Simulation summary

DFT (r2SCAN) gives Pd$_{6}$ScCa [P4/mmm] a Fermi-level DOS projected onto Ca 3d orbitals (per eV per Ca atom) of 0.35, a Fermi-level DOS projected onto Sc 3d orbitals (per eV per Sc atom) of 0.51 and a Fermi-level DOS projected onto Pd 4d orbitals (per eV per Pd atom) of 0.60.

DFT (r2SCAN) predicts that Sc2ZnB6 [Pbam] has a distance between nearest boron atoms of 1.69 angstrom, a shortest Zn–B distance of 2.28 angstrom and a shortest Sc–B distance of 2.47 angstrom.

DFT (r2SCAN) predicts that Pb$_{3}$NiPr$_{5}$ [P6$_{3}$/mcm] has a theoretical density of 8.31 g/cm^3.

r2SCAN+rVV10 predicts that PaNa$_{3}$Se$_{4}$ [Cmmm] has a ΔE$_{f}$ of -1.50 eV per atom.

DFT (r2SCAN) predicts that ZnRhScY [F-43m] has an average Bader charge of Y of 1.57 e, an average Bader charge of Sc of 1.51 e, an average Bader charge of Rh of -2.07 e and an average Bader charge of Zn of -1.01 e.

DFT (r2SCAN) predicts that GaMg$_{2}$SbO$_{6}$ [R3] has a mean Bader atomic volume of magnesium of 4.6 Å3, a mean Bader atomic volume of gallium of 7.3 Å3, a mean Bader atomic volume of antimony of 9.0 Å3 and a mean Bader atomic volume of oxygen of 13.0 Å3.

DFT (r2SCAN) predicts that Sr$_{3}$OS$_{2}$ [C2/c] has an elastic stiffness C46 of -0.6 GPa.

DFT (r2SCAN) predicts that Ga$_{2}$CuSc$_{8}$ [C2/m] has a bulk modulus of 68 GPa.

r2SCAN+rVV10 predicts that α-Cs3Sb2Cl9 [P-3m1] has a principal EFG component V$_{zz}$ at the Sb site of -5.43 ×10²¹ V/m², a Sb-site field-gradient asymmetry parameter of 0.00, an absolute value of the nuclear quadrupole coupling constant of antimony of 71.2 MHz and a Sb NQR frequency ν$_{NQR}$ (highest line) of 21.4 MHz.

r2SCAN+rVV10 gives Pu$_{3}$InRb$_{3}$S$_{8}$ [R-3m] a ΔE$_{f}$ of -1.69 eV per atom.

r2SCAN+U predicts that VMgNaCl$_{6}$ [P-31c] has a shortest V–Cl distance of 2.40 angstrom, a shortest Mg–Cl distance of 2.50 angstrom and a shortest Na–Cl distance of 2.81 angstrom.

DFT (r2SCAN) predicts that Ta4InSnC2 [P-6m2] has a shortest Ta–C distance of 2.18 angstrom, a shortest Ta–Sn distance of 2.96 angstrom and a shortest Ta–In distance of 3.02 angstrom.

DFT (r2SCAN) predicts that V$_{2}$UNa$_{3}$S$_{6}$ [C2/m] has a U 6d PDOS per atom integrated over occupied states of 2.6, a U 5f PDOS per atom integrated over occupied states of 2.9, a band center ε_5f − E$_{VBM}$ of occupied U states of -1.40 eV, a V 3d PDOS per atom integrated over occupied states of 3.7, a band center ε_3d − E$_{VBM}$ of occupied V states of -1.43 eV and a S 3p PDOS per atom integrated over occupied states of 4.8.

DFT (r2SCAN) gives Ca2Pd3Au3 [Pmmm] an interband ε$_{2}$ at 0.5 eV of 23, an interband ε$_{2}$ at 0.75 eV of 19, an interband ε$_{2}$ at 1 eV of 32, an interband ε$_{2}$ at 1.25 eV of 37, an interband ε$_{2}$ at 1.5 eV of 30 and an interband ε$_{2}$ at 2 eV of 14.

DFT (r2SCAN) gives BaAu2Ga5 [Immm] an average Bader charge of Ba of 1.29 e, an average Bader charge of Au of -1.09 e and an average Bader charge of Ga of 0.18 e.

DFT (r2SCAN) predicts that Y$_{8}$P$_{3}$OS$_{4}$ [R-3m] has an unscreened intraband plasma energy of 3.98 eV, an unscreened plasma energy (minimum over polarisation directions) of 3.59 eV, an energy of the lowest plasmon mode of 2.17 eV, an above-plasmon transparency window width of 0.00 eV, a localized surface plasmon resonance quality factor −ε$_{1}$/ε$_{2}$ at 633 nm of 1.1 and an α$_{s}$ (opaque sample) of 44 %.

DFT (r2SCAN) gives Al$_{4}$CuNi$_{5}$ [P4/mmm] an interband ε$_{2}$ at 3 eV of 9.6 and an interband ε$_{2}$ at 5 eV of 10.

DFT (r2SCAN) predicts that Sr2CaPdPt8 [R-3m] has a distance between nearest platinum atoms of 2.67 angstrom, a shortest Pd–Pt distance of 2.77 angstrom, a shortest Ca–Pt distance of 3.14 angstrom and a shortest Sr–Pt distance of 3.14 angstrom.

DFT (r2SCAN) gives InAuAgLa [F-43m] a cell volume per atom of 23.2 Å³/atom.

DFT (r2SCAN) gives RuSc$_{3}$C$_{4}$ [C2/m] a bulk modulus of 192 GPa.

r2SCAN+rVV10 predicts that SnLa$_{4}$As$_{2}$Te [P2/m] has a principal EFG component V$_{zz}$ at the Sn site of 8.79 ×10²¹ V/m², a Sn-site field-gradient asymmetry parameter of 0.42, a principal EFG component V$_{zz}$ at the Te site of -3.46 ×10²¹ V/m² and a Te-site field-gradient asymmetry parameter of 0.68.

DFT (r2SCAN) gives Au$_{2}$RhY$_{5}$ [Pbam] an unscreened intraband plasma energy of 2.17 eV, an unscreened plasma energy (minimum over polarisation directions) of 1.70 eV, an energy of the lowest plasmon mode of 12.15 eV, a localized surface plasmon resonance quality factor −ε$_{1}$/ε$_{2}$ at 633 nm of 0.23, an α$_{s}$ (opaque sample) of 45 % and a daylight transmission at 10 nm thickness of 36 %.

r2SCAN+rVV10 gives C$_{2}$H$_{6}$Br$_{2}$SSe [P2$_{1}$/c] an average Bader charge of C of -0.18 e, an average Bader charge of H of 0.11 e, an average Bader charge of Se of 0.37 e, an average Bader charge of S of 0.20 e and an average Bader charge of Br of -0.43 e.

DFT (r2SCAN) gives Ni$_{3}$Nb [Pmmn] a distance between nearest nickel atoms of 2.49 angstrom and a shortest Nb–Ni distance of 2.54 angstrom.